HSE06+SOC run on SrCaZnSbP (Cmc21), electrons as charge carriers finished: 300 K Seebeck coefficient when doped to 1e+18 carriers per cubic centimeter = -484 μV K⁻¹, 300 K Seebeck coefficient when doped to 1e+19 carriers per cubic centimeter = -290 μV K⁻¹, 300 K Seebeck coefficient when doped to 1e+20 carriers per cubic centimeter = -115 μV K⁻¹, 300 K Seebeck coefficient when doped to 1e+21 carriers per cubic centimeter = -16 μV K⁻¹
r2SCAN+SOC run on BiOS (I4/mmm), electrons as charge carriers (remark: The undoped crystal's own electrons and holes change the coefficient by 10 μV/K or more up to 10¹⁸ per cm³ at 600 K and up to 10¹⁹ at 900 K, and the second set's often at heavier doping and lower temperature too. Those values hang on the gap, and on giving electrons and holes the same relaxation time. r2SCAN usually makes a gap too narrow. HSE06 gives these bands a gap of 0.92 eV) finished: 300 K Seebeck coefficient when doped to 1e+18 carriers per cubic centimeter = -406 μV K⁻¹, 300 K Seebeck coefficient when doped to 1e+19 carriers per cubic centimeter = -212 μV K⁻¹, 300 K Seebeck coefficient when doped to 1e+20 carriers per cubic centimeter = -61 μV K⁻¹
r2SCAN+SOC run on C16H12Ag2N8 (P-1), electrons as charge carriers (remark: The electrons are so heavy that they may hop rather than move in bands, which the calculation assumes) finished: 300 K Seebeck coefficient when doped to 1e+18 carriers per cubic centimeter = -670 μV K⁻¹, 300 K Seebeck coefficient when doped to 1e+19 carriers per cubic centimeter = -471 μV K⁻¹, 300 K Seebeck coefficient when doped to 1e+20 carriers per cubic centimeter = -274 μV K⁻¹, 300 K Seebeck coefficient when doped to 1e+21 carriers per cubic centimeter = -75 μV K⁻¹
r2SCAN+SOC run on SrAlO(BO3) (Pccn), electrons as charge carriers finished: 300 K Seebeck coefficient when doped to 1e+18 carriers per cubic centimeter = -408 μV K⁻¹, 300 K Seebeck coefficient when doped to 1e+19 carriers per cubic centimeter = -216 μV K⁻¹, 300 K Seebeck coefficient when doped to 1e+20 carriers per cubic centimeter = -72 μV K⁻¹
r2SCAN+SOC run on NaGeTaO5 (C2/c), holes in the valence band (remark: The holes are so heavy that they may hop rather than move in bands, which the calculation assumes) finished: 300 K Seebeck coefficient when doped to 1e+18 carriers per cubic centimeter = 757 μV K⁻¹, 300 K Seebeck coefficient when doped to 1e+19 carriers per cubic centimeter = 559 μV K⁻¹, 300 K Seebeck coefficient when doped to 1e+20 carriers per cubic centimeter = 361 μV K⁻¹, 300 K Seebeck coefficient when doped to 1e+21 carriers per cubic centimeter = 168 μV K⁻¹
r2SCAN+SOC run on SmTiO3Cl (C2/m), holes finished: 300 K Seebeck coefficient when doped to 1e+18 carriers per cubic centimeter = 794 μV K⁻¹, 300 K Seebeck coefficient when doped to 1e+19 carriers per cubic centimeter = 595 μV K⁻¹, 300 K Seebeck coefficient when doped to 1e+20 carriers per cubic centimeter = 397 μV K⁻¹, 300 K Seebeck coefficient when doped to 1e+21 carriers per cubic centimeter = 198 μV K⁻¹
r2SCAN+SOC run on BaSc2Si3O10 (P21/m), electrons (remark: The electrons are so heavy that they may hop rather than move in bands, which the calculation assumes) finished: 300 K Seebeck coefficient when doped to 1e+18 carriers per cubic centimeter = -808 μV K⁻¹, 300 K Seebeck coefficient when doped to 1e+19 carriers per cubic centimeter = -609 μV K⁻¹, 300 K Seebeck coefficient when doped to 1e+20 carriers per cubic centimeter = -411 μV K⁻¹, 300 K Seebeck coefficient when doped to 1e+21 carriers per cubic centimeter = -212 μV K⁻¹
r2SCAN+SOC run on silver cadmium tin sulfide Ag2CdSnS4 (Pmn21), electrons as charge carriers (remark: The undoped crystal's own electrons and holes change the coefficient by 10 μV/K or more up to 10¹⁸ per cm³ at 900 K, and the second set's often at heavier doping and lower temperature too. Those values hang on the gap, and on giving electrons and holes the same relaxation time. r2SCAN usually makes a gap too narrow. HSE06 gives these bands a gap of 1.41 eV) finished: 300 K Seebeck coefficient when doped to 1e+18 carriers per cubic centimeter = -249 μV K⁻¹, 300 K Seebeck coefficient when doped to 1e+19 carriers per cubic centimeter = -93 μV K⁻¹, 300 K Seebeck coefficient when doped to 1e+20 carriers per cubic centimeter = -27 μV K⁻¹
HSE06+SOC run on MgGaAlTe2Se2 (P1), holes in the valence band finished: 300 K Seebeck coefficient when doped to 1e+18 carriers per cubic centimeter = 593 μV K⁻¹, 300 K Seebeck coefficient when doped to 1e+19 carriers per cubic centimeter = 396 μV K⁻¹, 300 K Seebeck coefficient when doped to 1e+20 carriers per cubic centimeter = 208 μV K⁻¹, 300 K Seebeck coefficient when doped to 1e+21 carriers per cubic centimeter = 73 μV K⁻¹
HSE06 hybrid DFT run on DyAuPb intermetallic (F-43m), electrons as charge carriers finished: 300 K Seebeck coefficient when doped to 1e+18 carriers per cubic centimeter = -64 μV K⁻¹, 300 K Seebeck coefficient when doped to 1e+19 carriers per cubic centimeter = -193 μV K⁻¹, 300 K Seebeck coefficient when doped to 1e+20 carriers per cubic centimeter = -130 μV K⁻¹, 300 K Seebeck coefficient when doped to 1e+21 carriers per cubic centimeter = -30 μV K⁻¹
HSE06+SOC run on rubidium lutetium sulfide RbLuS2 (R-3m), holes in the valence band finished: 300 K Seebeck coefficient when doped to 1e+18 carriers per cubic centimeter = 479 μV K⁻¹, 300 K Seebeck coefficient when doped to 1e+19 carriers per cubic centimeter = 287 μV K⁻¹, 300 K Seebeck coefficient when doped to 1e+20 carriers per cubic centimeter = 134 μV K⁻¹, 300 K Seebeck coefficient when doped to 1e+21 carriers per cubic centimeter = 45 μV K⁻¹
HSE06+SOC run on NH4BePO4 (Pna21), electrons finished: 300 K Seebeck coefficient when doped to 1e+18 carriers per cubic centimeter = -414 μV K⁻¹, 300 K Seebeck coefficient when doped to 1e+19 carriers per cubic centimeter = -222 μV K⁻¹, 300 K Seebeck coefficient when doped to 1e+20 carriers per cubic centimeter = -73 μV K⁻¹